r2SCAN + SOC predicts that YS₂Br₂ [No. 2] has an energy separation of the spin-split valence bands of 0.00 meV, a VB spin-splitting coefficient α of 0.00 eV Å, a conduction-band spin splitting of 0.00 meV and a linear spin-splitting coefficient of the conduction band of 0.00 eV Å.
DFT-r2SCAN gives ZrTi₃ [No. 63] a shear modulus G of 45.5 GPa, an elastic modulus of 120 GPa, a negative ratio of transverse to axial strain of 0.32, a theoretical density of 5.16 g/cc, a bulk modulus of 108 GPa and a universal anisotropic index of 0.04.